Simulation summary

We ran VASP (LDA) on indium ejected from its lattice site in GaP under an applied strain of +1.5% and found that its displacement threshold is 11.9 eV, its energy of the Frenkel pair is 5.81 eV, its barrier against return is 0.269 eV and its pair's relaxation volume is -0.728 Å³.